Computed values

## hydrogenated amorphous silicon carbonitride (SiCN:H) with 39% H (modelled as Si36N22C28H54), reaction Si-CH3 + HF → Si-F + CH4 of one molecule with one Si-CH3 bond, at one 1.87 Å bond picked for a low transition state, with the attacked Si bonded to 2 N and 2 C, and the leaving C to 3 H and 1 Si at angles of 110°, 111° and 113° to the bond
PBE0-D3(BJ) on r2SCAN+rVV10 geometries results
remark: not checked against measurements; the glass is a bond-switching model
energy of the molecule beside the bond before it reacts (relative to the free gas and the empty glass): -0.66 eV